DFT results

formula  symmetry  functional  shear modulus of elasticity [GPa]  Young's modulus (Y) [GPa]
ClF2La  Cmcm, #63  r²SCAN  27  70
BGdSi  P-6m2, #187  GGA-PBE  108  252
Al3ErO6  C2/c, #15  GGA-PBE  81  205
CdEuSi  P-6m2, #187  r²SCAN  34.3  84